| Crystal | Space group | Case | Functional | Remark | Result |
|---|---|---|---|---|---|
| La2HfRh4Ge3 | P-4m2 | -1% (100) biaxial strain | r2SCAN | - | c-axis length 10.75 Å; calculated density 9.483 g/cc; ⟨d_NN⟩ 2.654 Å; minimum first-shell distance around Hf 2.603 Å; distance from Hf to its farthest first-shell neighbor 2.627 Å; strain perpendicular to the (100) plane 1.121 % |
| ordered GeS0.25Se0.5Te0.25 | P2/m | - | LAK | - | theoretical bandgap 0.00 eV |
| IrCu2Al4 | Cmmm | P = 3 GPa | PBEsol | - | average volume per atom 14.0 Å^3/atom |
| neptunium trihydride | P-3m1 | - | PBEsol | doubtful: the result may have an error that comes from the set-up or the analysis | maximum spin magnetic moment on a single atom 2.737 μB |
| Cs2RbHg12As9 | Cmmm | - | GAM | doubtful: it includes the strain energy of another functional's geometry | ΔE_f 0.31 eV atom⁻¹ |
| ordered Sn0.4Ge0.6Se | Immm | +3% (001) biaxial strain, out-of-plane dimension fixed | r2SCAN | - | ⟨d_NN⟩ 2.892 Å; minimum first-shell distance around Ge 2.862 Å; distance from Ge to its farthest first-shell neighbor 2.986 Å |
| BaTiSe3 | I4/mcm | - | r2SCAN | - | average volume per atom 25.7 Å^3/atom |
| Sr2Au3AlPb4 | P-4m2 | - | rSCAN | - | electronic density of states near the Fermi level (within about 0.2 eV) 0.367 states/eV per atom |